Simulation summary

Within r2SCAN meta-GGA, B2 CoAl in Pm-3m (+1.6% biaxial strain in the (001) plane, other dimensions held) is found to have an average DOS within approximately ±0.2 eV of the Fermi level of 0.391 states/eV per atom, a ⟨vF⟩ of 3.079 10⁵ m/s, an unscreened plasma energy averaged over polarisation directions of 3.764 eV, an ab-plane unscreened plasma frequency of 3.816 eV, a bare c-axis plasma frequency ωp,c of 3.656 eV and a direction-averaged ρλ of 19.32 10⁻¹⁶ Ω m².
Within r²SCAN+rVV10, K in Im-3m (pressure: 2 GPa) is found to have an average DOS within approximately ±0.2 eV of the Fermi level of 0.626 states/eV per atom and a ⟨vF⟩ of 9.000 10⁵ m/s.